LaNb8O14 (Pbam, No. 55); r2SCAN; bulk modulus 202 GPa
Fe2Ni3Si3 (Cmcm, No. 63); r2SCAN; bulk modulus 194 GPa
CdAl2GeP4 (I-4); r2SCAN; bulk modulus 83 GPa
Li2Y2Ge2Mo9O24 (P3m1, No. 156); r2SCAN+rVV10; bulk modulus 152 GPa
FeGa2Ti6O6 (C2/m, No. 12); r2SCAN; bulk modulus 168 GPa
TaVRu2 (I4/mmm, No. 139); PBEsol; bulk modulus 263 GPa
SrZrAs2 (R-3m); r2SCAN; bulk modulus 73 GPa
Mg11V5O16 (R-3m, No. 166); r2SCAN+U; bulk modulus 172 GPa
Ti2O3 (C2/c); r2SCAN+U; bulk modulus 193 GPa [expt.: Ti2O3 (α-Al2O3 type, R-3c): bulk modulus = 207.63 GPa (296 K, adiabatic, Hill average of single-crystal constants, ultrasonic pulse)]
SrCr4N4 (I4/m, No. 87); r2SCAN; bulk modulus 162 GPa
Ti2VCN2 (I4/mmm, No. 139), NSP calculation; r2SCAN; bulk modulus 296 GPa
BaLaFe3O7 (P2_1, No. 4); r2SCAN+U; bulk modulus 94 GPa
Zr2TaCu2C3 (I4/mmm, No. 139); r2SCAN; bulk modulus 206 GPa
Ag2CdAt4 (I-42m); r2SCAN+rVV10; bulk modulus 18 GPa
Nb6WBi (I4/mmm); r2SCAN; bulk modulus 187 GPa
Sr3Ni2H9 (P-3m1); r2SCAN; bulk modulus 60 GPa
YCoC (P4/mmm, No. 123); r2SCAN; bulk modulus 134 GPa
Mg6ZnFe17O31N (P1); r2SCAN; bulk modulus 178 GPa
Cr2Mn3H5 (I4/mmm, No. 139); r2SCAN; bulk modulus 145 GPa
Ni5O8 (R-3m, No. 166); r2SCAN+U; bulk modulus 131 GPa
thorium monocarbide (P-3m1, No. 164); PBEsol; bulk modulus 139 GPa [expt.: ThC (Fm-3m): bulk modulus = 125 GPa]
tP4-B2CO; r2SCAN; bulk modulus 302 GPa
Co3Pd5 (P4/nmm); r2SCAN; bulk modulus 177 GPa
W3MnRh4 (Pmm2, No. 25); r2SCAN; bulk modulus 264 GPa
Re2FePt (P-6m2, No. 187); r2SCAN; bulk modulus 290 GPa
ScCr2Si2 (I4/mmm, No. 139); r2SCAN; bulk modulus 106 GPa
MgCo2Be8Si (I-42d, No. 122); r2SCAN; bulk modulus 149 GPa
K2Nb5O9 (P4/mmm, No. 123); r2SCAN; bulk modulus 197 GPa
ZnFeIn2Ga2O7N (P3m1); r2SCAN+U; bulk modulus 184 GPa
FePd3GaAl3 (R3m); r2SCAN; bulk modulus 158 GPa
ScOsO4 (P2_1/c, No. 14); r2SCAN; bulk modulus 195 GPa
BaV4O6 (P4/mmm, No. 123); r2SCAN; bulk modulus 186 GPa